DFT results

Task: estimate the RPBE result for Be at the Σ9 symmetric tilt boundary with GB plane (114) and tilt axis [1-10] in bcc Mo (one solute atom per 0.84 nm²) (remark: the same calculation in r2SCAN missed its lab check).
Answer: solute segregation energy to the lowest-energy site from a substitutional site in bulk Mo (negative if bound) -1.05 eV